{"formula": "amorphous Li–Nb–O (20 at.% Li, 20 at.% Nb and 60 at.% O)", "xc": "r²SCAN+rVV10", "remark": "a learned potential made the glass; this method failed its lab check; its conductivities tend to be low", "Allen-Feldman thermal conductivity (100 K) [W/(m K)]": 0.395, "Allen-Feldman thermal conductivity (150 K) [W/(m K)]": 0.558, "Allen-Feldman thermal conductivity (200 K) [W/(m K)]": 0.673, "Allen-Feldman thermal conductivity (250 K) [W/(m K)]": 0.755, "Allen-Feldman thermal conductivity (400 K) [W/(m K)]": 0.889, "Allen-Feldman thermal conductivity (500 K) [W/(m K)]": 0.932}